Simulation summary

[r2SCAN meta-GGA] Ni3Sn [I4/mmm], (100) surface, 7.5 Å film: work function = 4.7 eV
[WC] TaPtAl (110) surface [F-43m], film 19.1 angstroms in thickness: work function = 4.1 eV